First-principles data

| Compound | Symmetry | System | Functional | Remark | Result |
|---|---|---|---|---|---|
| Rh2MgIn | P4/mmm | - | PET-OMat-S (machine-learned potential) | - | cell volume per atom 16.1 Å³/atom |
| YMoGe | P4/nmm | on the lattice of YTaGe | hybrid DFT (HSE06) | doubtful; without LO-TO splitting | ω_max(Γ) 246 1/cm |
| VCo2 | Immm, No. 71 | - | DFT (r2SCAN) | doubtful | computed band gap Eg 0.00 eV |
| MoW3N4 | Amm2 | - | vdW-DF-cx | doubtful: it includes the strain energy of another functional's geometry | formation enthalpy -0.58 eV per atom |